Calculated properties

According to BEEF-vdW, rhombohedral In₆Au₂AgNi₃ in R3̄, no. 148 has a ΔHf of -0.1 eV/atom.
According to PET-MAD-S 1.6 (machine-learned potential), orthorhombic GaAl₃N₂AsSb in Pmm2, no. 25 has a ΔHf of -0.5 eV/atom.
At the r2SCAN level, tetragonal Ga₂SrSiN₄ in I4̄2m, no. 121 (remark: without LO-TO splitting) shows a highest-frequency Γ mode without LO–TO splitting of 834 cm⁻¹.
According to GFN1-xTB (tight binding), rhombohedral Bi₂Te₃ (bismuth(III) telluride) in R3m, no. 160 has an energy relative to the R3̄m phase of -11.50 meV per atom.
At the r2SCAN level, rhombohedral Cu₄CaP₂ in R3̄m, no. 166 (+1% biaxial strain in the (0001) plane) shows an average DOS within approximately ±0.2 eV of the Fermi level of 0.169 states/eV per atom, an elastic strain energy of 2.205 meV per atom and an average in-plane normal stress (+ tensile, − compressive) of 2.383 GPa.
According to r2SCAN+SOC, trigonal Ti₄CN₃ in P3̄m1, no. 164 has an average DOS within approximately ±0.2 eV of the Fermi level of 0.330 states/eV per atom.
According to PBEsol+D3(BJ), monoclinic HSbS₂ in C2/m, no. 12 (+2.4% biaxial strain in the (010) plane) has a volume of 19 A^3/atom.
At the HSE06 level, antiperovskite Mg₃NSb (at 2 GPa) shows a volume of 16 A^3/atom.
At the PBEsol level, orthorhombic Ir₃AlTa in Cmcm, no. 63 (remark: without LO-TO splitting) shows a highest-frequency Γ mode without LO–TO splitting of 341 cm⁻¹.
According to EAM (force field), Ta2W4Ti in R-3m has a K0 of 223 GPa.
At the rVV10 level, Se2PtS6 in C2/m shows a ΔHf of 0.0 eV/atom.
According to PBEsol+D3(BJ), Ba3CaO4 in Cmmm has a volume of 19 A^3/atom.
According to HSE06, Ru2Ni4AlGe5 in I4/mmm has an average DOS within approximately ±0.4 eV of the Fermi level of 0.221 states/eV per atom.
According to LDA, tetragonal Co₂TaTiGe₂ in P4mm, no. 99 has an average DOS within approximately ±0.2 eV of the Fermi level of 0.546 states/eV per atom.
At the PBEsol level, CrB-type YGe (remark: without LO-TO splitting) shows a highest-frequency Γ mode without LO–TO splitting of 212 cm⁻¹.
According to PBEsol, orthorhombic Au₂KRbSeS in Amm2, no. 38 (+1% biaxial strain in the (001) plane) has a volume of 30 A^3/atom.
At the HSE06 level, hexagonal GaHf₂N in P6₃/mmc, no. 194 (+0.5% uniaxial strain along [1-100]) shows an average DOS within approximately ±0.2 eV of the Fermi level of 0.264 states/eV per atom, an elastic strain energy of 0.312 meV per atom and a uniaxial stress (tension positive) of 1.317 GPa.
According to r2SCAN+rVV10, trigonal Bi₄SnSe₇ in P3̄m1, no. 164 has a theoretical density of 7.283 g/cc, a nearest-neighbor distance averaged over all atoms of 2.903 Å, a lattice parameter along the a axis of 4.157 Å, a unit-cell parameter c of 22.96 Å and a mean first-shell distance ⟨R⟩ for the Se site of 2.971 Å. Measurements on Bi4SnSe7 (trigonal) find a density of 7.324 g/cm³ (calculated from X-ray cell).
According to HSE12s, Mn2RhB2 in Cmmm has an average DOS within approximately ±0.2 eV of the Fermi level of 0.222 states/eV per atom, a spin polarisation near the Fermi level of 9.25 % and a max. atomic spin moment ms of 4.149 μB.
According to r2SCAN+D3(BJ), monoclinic Zr₄P₂Se₃S in Pm, no. 6 (-0.75% uniaxial strain along [100]) (remark: doubtful) has an average DOS within approximately ±0.2 eV of the Fermi level of 0.337 states/eV per atom.
At the HSE06 level, orthorhombic MoHfTa₂P₄ in Pmm2, no. 25 (remark: doubtful: it includes the strain energy of another functional's geometry) shows a ΔHf of -1.0 eV/atom.
According to PBEsol, Tl2PbCl6 in P-3m1 has a wavenumber of the lowest-lying optical phonon at the Brillouin zone centre (negative if imaginary) of -35.85 cm⁻¹.
According to LDA, tetragonal VGaNaO₄ in I4̄, no. 82 (remark: doubtful: it includes the strain energy of another functional's geometry) has a ΔHf of -2.2 eV/atom.
According to HSE06, SrAg2PbCl6 in R-3 (at 1.5 GPa) has a calculated lowest direct bandgap of 4.819 eV.